First-principles data

a fit to the RPA's screening (on r2SCAN's bands) gives GaMg2N4Sb (space group Pmn2_1) an inverse range of the screening of 1.34 Å⁻¹.
a fit to the RPA's screening (on r2SCAN's bands) predicts that BiCaO6SrY (space group P-1) has an inverse range of the screening of 1.38 Å⁻¹.
a fit to the RPA's screening (on r2SCAN's bands) predicts that AlGaP2 (space group P-4m2) has an inverse range of the screening of 1.23 Å⁻¹.
a fit to the RPA's screening (on r2SCAN's bands) predicts that Al6Ge5 (space group R-3c) has an inverse range of the screening of 1.20 Å⁻¹.
a fit to the RPA's screening (on r2SCAN's bands) predicts that MgTe (space group F-43m) has an inverse range of the screening of 1.08 Å⁻¹.
a fit to the RPA's screening (on r2SCAN's bands) gives Ga4Sb2SeSn (space group I-42m) an inverse range of the screening of 1.15 Å⁻¹.
a fit to the RPA's screening (on r2SCAN's bands) gives GeS4Zn2 (space group I-42m) an inverse range of the screening of 1.27 Å⁻¹.
a fit to the RPA's screening (on r2SCAN's bands) gives Ga2Sb2C4N2H16S7 (space group C2/c) an inverse range of the screening of 1.21 Å⁻¹.
a fit to the RPA's screening (on r2SCAN's bands) predicts that CuLaOTe (space group P4/nmm) has an inverse range of the screening of 1.31 Å⁻¹.
a fit to the RPA's screening (on r2SCAN's bands) predicts that Bi4CaO9 (space group P2/c) has an inverse range of the screening of 1.32 Å⁻¹.
a fit to the RPA's screening (on r2SCAN's bands) gives Ag2CdSiSeS3 (space group Cm) an inverse range of the screening of 1.26 Å⁻¹.
a fit to the RPA's screening (on r2SCAN's bands) predicts that LaS3Sb (space group P2_1/c) has an inverse range of the screening of 1.26 Å⁻¹.
a fit to the RPA's screening (on r2SCAN's bands) predicts that BLiSi (space group P6_3mc) has an inverse range of the screening of 1.33 Å⁻¹.
a fit to the RPA's screening (on r2SCAN's bands) gives Al2Ge4O11 (space group P-1) an inverse range of the screening of 1.45 Å⁻¹.
a fit to the RPA's screening (on r2SCAN's bands) gives AlCdCuTe3 (space group Cm) an inverse range of the screening of 1.15 Å⁻¹.
a fit to the RPA's screening (on r2SCAN's bands) predicts that Ga2Ge4O12 (space group P-1) has an inverse range of the screening of 1.36 Å⁻¹.
a fit to the RPA's screening (on r2SCAN's bands) predicts that chalcopyrite As2BeSn (space group I-42d) has an inverse range of the screening of 1.21 Å⁻¹.
a fit to the RPA's screening (on r2SCAN's bands) predicts that GaO3Tm (space group P6_3cm) has an inverse range of the screening of 1.43 Å⁻¹.
a fit to the RPA's screening (on r2SCAN's bands) predicts that GeHg2Se4 (space group I-4) has an inverse range of the screening of 1.20 Å⁻¹.
a fit to the RPA's screening (on r2SCAN's bands) gives HgMgSe4Zn2 (space group I-4) an inverse range of the screening of 1.18 Å⁻¹.
a fit to the RPA's screening (on r2SCAN's bands) gives OPYZn (space group R-3m) an inverse range of the screening of 1.34 Å⁻¹.
a fit to the RPA's screening (on r2SCAN's bands) predicts that As2Se5 (space group Fdd2) has an inverse range of the screening of 1.11 Å⁻¹.
a fit to the RPA's screening (on r2SCAN's bands) predicts that MgCdSeS (space group P3m1) has an inverse range of the screening of 1.19 Å⁻¹.
a fit to the RPA's screening (on r2SCAN's bands) gives chalcopyrite AgGaSe2 an inverse range of the screening of 1.21 Å⁻¹.